DFT results

InGa4BP6 (space group P3m1), P_Ga^{0} (site 3 of 4), 48-site supercell by r2SCAN -> mean outward relaxation of the nearest neighbours around the defect 0.017 angstrom, largest displacement of a host atom 0.053 angstrom
Zr2TaWC4 (space group P2/m), neutral Ta-on-W antisite, 32-atom cell by r2SCAN -> mean outward relaxation of the nearest neighbours around the defect 0.009 angstrom, largest displacement of a host atom 0.019 angstrom
TaMo2RuGe8 (space group Pm), v_Ge^{0} (site 4 of 8), 24-site supercell by r2SCAN -> mean outward relaxation of the nearest neighbours around the defect 0.006 angstrom, largest displacement of a host atom 0.100 angstrom
Y8AuGe5 (space group I-4), neutral Y vacancy (next to 1 Au and 2 Ge), 28-atom cell by r2SCAN -> mean outward relaxation of the nearest neighbours around the defect 0.335 angstrom, largest displacement of a host atom 1.455 angstrom
MnHfAs2O8 (space group I-4m2), Mn_As^{0} (site 2 of 2), 36-site supercell by r2SCAN (remark: not the ground state) -> mean outward relaxation of the nearest neighbours around the defect 0.016 angstrom, largest displacement of a host atom 0.035 angstrom
Y3SeS2 (space group P-3m1), v_Y^{0} (next to 3 S and 3 Se), 24-site supercell by r2SCAN -> mean outward relaxation of the nearest neighbours around the defect 0.000 angstrom, largest displacement of a host atom 0.082 angstrom
La3YSb4 (space group Cmmm), neutral La vacancy (site 1 of 2), 32-atom cell by r2SCAN -> mean outward relaxation of the nearest neighbours around the defect 0.081 angstrom, largest displacement of a host atom 0.100 angstrom
La4Si3 (space group I-43d), v_Si^{0}, 28-site supercell by r2SCAN -> mean outward relaxation of the nearest neighbours around the defect 0.079 angstrom, largest displacement of a host atom 0.133 angstrom
In2AlN2As (space group P3m1), neutral In vacancy (4-fold site), 24-atom cell by r2SCAN -> mean outward relaxation of the nearest neighbours around the defect 0.183 angstrom, largest displacement of a host atom 0.210 angstrom
W3MoSe5Te3 (space group P1), v_W^{0} (next to 3 Se and 3 Te), 24-site supercell by r2SCAN+rVV10 -> mean outward relaxation of the nearest neighbours around the defect 0.019 angstrom, largest displacement of a host atom 0.570 angstrom
Pd2AgZn (space group Fm-3m), Pd_Ag^{0}, 32-site supercell by r2SCAN -> mean outward relaxation of the nearest neighbours around the defect -0.008 angstrom, largest displacement of a host atom 0.033 angstrom
Cd2HgS3 (space group Cm), v_Cd^{0} (site 2 of 4), 36-site supercell by PBEsol -> mean outward relaxation of the nearest neighbours around the defect -0.129 angstrom, largest displacement of a host atom 0.158 angstrom
EuMoO4Cl (space group C2/m), v_O^{0} (site 3 of 3), 28-site supercell by PBEsol -> mean outward relaxation of the nearest neighbours around the defect 0.200 angstrom, largest displacement of a host atom 1.730 angstrom
LaY2Al9 (space group C2/m), neutral Al vacancy (site 3 of 3), 36-atom cell by r2SCAN -> mean outward relaxation of the nearest neighbours around the defect -0.099 angstrom, largest displacement of a host atom 0.260 angstrom
Nb2Rh2InSb (space group I-42d), neutral Rh-on-Sb antisite, 24-atom cell by r2SCAN -> mean outward relaxation of the nearest neighbours around the defect -0.021 angstrom, largest displacement of a host atom 0.038 angstrom
MgScNi (space group P4/mmm), v_Ni^{0}, 24-site supercell by r2SCAN -> mean outward relaxation of the nearest neighbours around the defect -0.004 angstrom, largest displacement of a host atom 0.195 angstrom